Computed values

Calculations on F incorporated on the N sublattice in cubic boron nitride (charge state +1, 1 unpaired electron) with HSE06 hybrid DFT (remark: from a small supercell, whose images affect the defect strongly; rough, as an atom is too loosely held to be harmonic; rough, as its distortion may be an artifact of one k-point) yield a F–B stretching force constant for the nearest B atom of -4.0 eV/Å², a bond-stretching force constant between fluorine and its 2nd closest boron atom of -5.2 eV/Å², a F–B bond-stretching force constant k (3rd closest B atom) of -3.0 eV/Å² and a bond-stretching force constant k between F and its 4th closest B atom of -2.3 eV/Å².